{"formula": "Hf5In", "sg": "Cmmm", "xc": "MACE-MPA-0 (machine-learned potential)", "lowest zone-center optical phonon frequency (negative if imaginary) [cm-1]": 75.85}
{"formula": "Cu2GaAlO4", "sg": "P-3m1", "xc": "PBEsol", "lattice parameter a [Å]": 2.912, "cell parameter along the c axis [Å]": 11.37, "mass density [g/cc]": 5.726, "average nearest-neighbor distance [Å]": 1.875}
{"formula": "CsRbCa2As2", "sg": "P4mm", "xc": "vdW-DF3-opt1", "hole effective mass (harmonic mean over directions) [m_0]": 0.888}
{"formula": "PtNi7", "sg": "P-6m2", "case": "+2.4% biaxial strain in the (0001) plane, other dimensions held", "xc": "r²SCAN+rVV10", "mean density of states in a window of roughly ±0.2 eV centred on E_F [states/eV per atom]": 1.458, "DOS spin polarization near E_F [%]": -78.79, "largest atomic spin magnetic moment [μB]": 0.866}